BeZnTe2 (I-42d); HSE06 (remark: doubtful: it includes the strain energy of another functional's geometry); relative energy E_rel (reference: P4̄m2 structure): -14.49 meV atom⁻¹
AgAlSe₂ (silver aluminum selenide) (P4₂/m); HSE06; cell parameter a: 6.524 angstrom; c-axis lattice parameter: 6.159 angstrom; crystallographic density D_x: 3.709 g/cc; ⟨d_NN⟩: 2.436 angstrom [experiment: AgAlSe2 (chalcopyrite, I-42d): density 5.07 g/cm³ (X-ray)]
Sr2CrNbO6 (C2/m); PBEsol (remark: not the ground state); lowest optical-branch frequency at the BZ center (negative for an imaginary mode): 30.34 cm⁻¹
CdScSe2 (R-3m); PET-OMat-S (machine-learned potential); V/N: 24 A^3/atom
Ta₂Ti₃N₅ (P6̄m2), keeping the Ta₂W₃N₅ lattice; HSE06; DOS within ~0.2 eV of E_F: 0.139 states/eV per atom; spin polarisation in the vicinity of the Fermi level: -74.35 %; largest on-site spin moment: 0.656 μ_B
Sr₂Al₃Ge (R3̄m); PBEsol; (ρλ)_ab: 16.47 10⁻¹⁶ Ω m²; ρ × λ parallel to the c axis: 17.08 10⁻¹⁶ Ω m²; isotropic Poisson ratio (VRH): 0.197; speed of sound (longitudinal, polycrystalline): 5.112 km s⁻¹; transverse sound velocity v_t of the polycrystalline aggregate: 3.140 km s⁻¹; θ_D from elastic constants: 366.4 K
MgCdZn₄Se₄STe (P1); MVS; electron effective mass: 0.20 mₑ
SrHfF₆ (R3̄m), keeping the SrTiF₆ lattice; PBEsol (remark: without LO-TO splitting); top zone-centre optical mode: 660 cm⁻¹
SrCaIr₂Fe₂Si₄ (C222), keeping the SrCaIr₂Fe₂Ge₄ lattice; PBEsol (remark: without LO-TO splitting); top zone-centre optical mode: 433 cm⁻¹
K2Cu2SeTe (P-6m2); HSEsol; calculated E_gap: 0.8 eV
CaNbNO₂ (I4cm); HISS; V/N: 12 A^3/atom
RbCrS₂ (R3m), (101̄0) plane strained biaxially by -2%; LDA; V/N: 19 A^3/atom
wurtzite ZnO (P63mc), -3% biaxial strain in the (10-10) plane; r2SCAN; E(ε) − E(0): 12.18 meV atom⁻¹; mean in-plane stress (negative in compression): -5.397 GPa
AlGa₃TiO₈ (Cm), under 15 GPa; PBEsol; V/N: 10 A^3/atom
cubic boron nitride, (111) plane strained biaxially by -0.5%; PBEsol; lowest optical-branch frequency at the BZ center (negative for an imaginary mode): 1049 cm⁻¹; lattice thermal conductivity at 300 K, averaged over x, y and z: 905.6 W/(m K); κ_lat ⊥ c at 300 K: 902.8 W/(m K); κ_ph ∥ c at 300 K: 911.2 W/(m K); average lattice thermal conductivity of the isotopically pure crystal at 300 K: 1886 W/(m K) [experiment: unstrained BN (cubic, F-43m): thermal conductivity 6 W/(cm K) (300 K), thermal conductivity 6 W/(cm K) (polycrystal); unstrained BN (zinc blende, F-43m): thermal conductivity 7.4 W/(cm K) (300 K, highest experimentally achieved)]
Ru4PtAl5 (P4/mmm); r²SCAN+rVV10 (remark: doubtful: it includes the strain energy of another functional's geometry); formation enthalpy: -0.8 eV per atom